First-principles data

Crystal & Symmetry & Case & Method & Remark & Calculated band gap [eV] \\
\hline
Pb$_4$CdS$_4$Te & I4/m, tetragonal & - & sX-LDA & - & 0.99 \\
ZrScC$_4$ (zirconium scandium carbide) & P6/mmm, hexagonal & fixed ZrScB$_4$ cell & LDA & - & 0.00 \\
MnFe$_2$Si (manganese iron silicide) & Fm-3m, cubic & biaxially strained by +3% in the (001) plane & HSE & - & 0.00 \\
Gd$_2$B$_3$C$_2$ & Cmmm, orthorhombic & uniaxial [001] strain of +1.5% & HSE & - & 0.00 \\
ordered CdS$_{0.6}$Se$_{0.4}$ & Cm, monoclinic & - & PBE0 & - & 2.45 \\
C4Se6 & P21/c & - & PBEsol0 & - & 2.45 \\
CO$_2$-III & Cmce, orthorhombic & at 2 GPa & HISS & - & 9.52 \\
C$_{27}$H$_{20}$OSe$_2$ & P-1, triclinic & - & M06-HF & - & 7.10 \\
MgCd2Hg2Se5 & I-4m2 & -0.8% biaxial strain in the (001) plane & revM11 & doubtful: the k-mesh, or the interpolation on it, may be too coarse & 6.30 \\
Mg2Sc2Pt3 & R-3m & -3% biaxial strain in the (0001) plane & r²SCAN & - & 0.00 \\
SiBr$_3$At & Pmn2$_1$, orthorhombic & - & rev-vdW-DF2 & - & 2.54 \\
Sn$_3$Ge$_2$Si$_7$ & Cm, monoclinic & uniaxial strain ∥ [001]: +2.4%, transverse dimensions constant & r²SCAN & - & 0.00 \\